DFT results

Task: estimate the PET-OMAD-S (machine-learned potential) result for the (11-20) surface of Sn2GeSeTe2 (P3m1) (8.5 Å film).
Answer: surface formation energy 0.3 J m-2

Task: estimate the r2SCAN+D4 result for the GaInSb2(11-20) surface (P3m1, #156) (thickness t = 4.5 Å) (remark: doubtful: it includes the strain energy of another functional's geometry).
Answer: surface formation energy 0.4 J m-2

Q: What does PBEsol give for the TiHfO4(100) surface (C2/m, #12) (thickness t = 15.0 Å)?
A: The surface formation energy is 1.3 J m-2.

Task: estimate the r2SCAN result for the 2H-Ag(0001) surface (thickness t = 11.8 Å).
Answer: surface formation energy 0.9 J m-2
In the lab, Ag (Fm-3m) shows a mean surface energy of 1.14 J/m².

Q: What does r2SCAN give for the (0001) surface of CrSi2 (P6422) (10.6 Å film) (remark: doubtful: it includes the strain energy of another functional's geometry)?
A: The surface formation energy is 2.0 J m-2.

Task: estimate the MACE-MPA-0 (machine-learned potential) result for the (11-20) surface of CuCrS2 (R3m) (5.2 Å film).
Answer: surface formation energy 0.5 J m-2

Q: What does vdW-DF-cx give for the (11-20) surface of Ga3As2Sb (P3m1) (8.2 Å film) (remark: doubtful: it includes the strain energy of another functional's geometry)?
A: The surface formation energy is 0.7 J m-2.

Task: estimate the PBEsol result for the Al2GaSb3(010) surface (Imm2, #44) (thickness t = 19.6 Å).
Answer: surface formation energy 0.7 J m-2

Q: What does PBE give for the (010) surface of Mg2CdO3 (Immm) (8.9 Å film) (remark: doubtful: it includes the strain energy of another functional's geometry)?
A: The surface formation energy is 0.6 J m-2.

Q: What does PET-MAD-S 1.6 (machine-learned potential) give for the SnSi2CGe2(11-20) surface (P3m1, #156) (thickness t = 7.5 Å)?
A: The surface formation energy is 1.3 J m-2.

Q: What does r2SCAN+rVV10 give for the (001) surface of W2MoSi6 (C222) (13.2 Å film) (remark: doubtful: it includes the strain energy of another functional's geometry)?
A: The surface formation energy is 2.4 J m-2.

Q: What does PBEsol give for the wurtzite ZnS(10-10) surface (thickness t = 10.0 Å) (remark: doubtful: it includes the strain energy of another functional's geometry)?
A: The surface formation energy is 0.5 J m-2.

Task: estimate the MACE-MPA-0 (machine-learned potential) result for the MnP-type PtSi(001) surface (thickness t = 8.9 Å).
Answer: surface formation energy 1.4 J m-2

Task: estimate the PBEsol result for the (111) surface of CoAl3 (Pm-3m) (6.5 Å film).
Answer: surface formation energy 1.0 J m-2

Q: What does WC give for the OsRb2Br6(111) surface (Fm-3m, #225) (thickness t = 17.9 Å) (remark: doubtful: it includes the strain energy of another functional's geometry)?
A: The surface formation energy is 0.1 J m-2.

Q: What does r2SCAN give for the Al2NP(11-20) surface (R3m, #160) (thickness t = 6.9 Å) (remark: doubtful: it includes the strain energy of another functional's geometry)?
A: The surface formation energy is 0.6 J m-2.

Q: What does LDA give for the TiGeSi(010) surface (Fdd2, #43) (thickness t = 10.7 Å)?
A: The surface formation energy is 2.1 J m-2.

Q: What does PBE give for the corundum-type V2O3(0001) surface (thickness t = 9.6 Å)?
A: The surface formation energy is 1.4 J m-2.

Q: What does PBE+D3(BJ) give for the (010) surface of BiSb3Se3Te3 (Cm) (6.3 Å film) (remark: doubtful: it includes the strain energy of another functional's geometry)?
A: The surface formation energy is 0.7 J m-2.

Task: estimate the SevenNet-0 (machine-learned potential) result for the Bi2Nb3Ti3(10-10) surface (R32, #155) (thickness t = 10.8 Å).
Answer: surface formation energy 1.3 J m-2

Q: What does PET-MAD-S 1.6 (machine-learned potential) give for the IrRuGe2(010) surface (Pmn21, #31) (thickness t = 11.8 Å)?
A: The surface formation energy is 2.2 J m-2.

Task: estimate the PBEsol result for the Al3Cu3Ru4(100) surface (C2/m, #12) (thickness t = 14.5 Å).
Answer: surface formation energy 1.5 J m-2

Q: What does PBE give for the YLa(11-20) surface (R3m, #160) (thickness t = 7.4 Å)?
A: The surface formation energy is 0.9 J m-2.

Task: estimate the r2SCAN+D3(BJ)-ATM result for the Ga5PAs4(11-20) surface (R3m, #160) (thickness t = 4.0 Å) (remark: doubtful: it includes the strain energy of another functional's geometry).
Answer: surface formation energy 0.7 J m-2